[HISS] H interstitial in amorphous InGaZnO4 (cooling rate 3 K/ps), structure 1, 168 atoms per cell (remark: a learned potential made the glass; not checked against measurements): thermodynamic transition level (+1/-1) below E_C (most favorable site per charge state, only hydride configurations at q = -1) = -0.60 eV, E_c − E(+1/-1), lowest-energy site for each charge state = -0.36 eV